DFT results

| crystal | symmetry | case | functional | remark | result |
|---|---|---|---|---|---|
| tetragonal germanium(IV) oxide | - | substitutional niobium on the germanium site | DD-RSH-CAM | this method missed its lab check on levels | emission FWHM at 300 K for hole capture in charge state 0 0.70 eV |
| cubic La2O3 | Ia-3 | Si on O's site | DD-RSH-CAM | an unsure finite-size correction | emission FWHM at 300 K for hole capture in charge state +5 0.52 eV |
| rhombohedral barium metatitanate | R3m | substitutional bromine on the oxygen site | DFT-HSE06 | this method missed its lab check on levels | emission FWHM at 300 K for hole capture in charge state 0 0.71 eV |
| Al4Sb3As | P-43m | interstitial W, an ordered alloy | DD-RSH-CAM | a lower state may be missing; this method missed its lab check on levels | emission FWHM at 300 K for hole capture in charge state 0 0.19 eV |
| Zn7MgSe8 | F-43m | substitutional rhenium on the zinc site, chemically ordered alloy, 4b site, 4 Se neighbors, mean bond length 2.47 Å | DFT-HSE06 | - | PL FWHM (300 K, electron capture, initial charge +2) 0.26 eV |
| wurtzite BeO | P63mc | Ag on Be's site | DFT-HSE06 | - | PL FWHM (300 K, electron capture, initial charge 0) 0.81 eV |
| hafnon (hafnium(IV) silicate) | - | manganese interstitial | DFT-HSE06 | a lower state may be missing; this method missed its lab check on levels | emission FWHM at 300 K for hole capture in charge state +1 0.67 eV |
| 2H-molybdenum(IV) telluride | P63/mmc | substitutional lithium on the molybdenum site | DD-RSH-CAM | - | PL FWHM (300 K, electron capture, initial charge 0) 0.18 eV |
| Al7GaN8 | Cm | substitutional cerium on the aluminum site, chemically ordered alloy, 4b site, 4 N neighbors, mean bond length 1.89 Å | DD-RSH-CAM | not checked against measurements | emission FWHM at 300 K for hole capture in charge state 0 0.66 eV |
| magnesium aluminium oxide spinel | - | substitutional rhenium on the aluminum site | DD-RSH-CAM | - | emission FWHM at 300 K for hole capture in charge state 0 0.78 eV |
| zinc-blende boron nitride | - | substitutional calcium on the boron site | DFT-HSE06 | not converged with the cell's size; not checked against measurements | PL FWHM (300 K, electron capture, initial charge 0) 0.62 eV |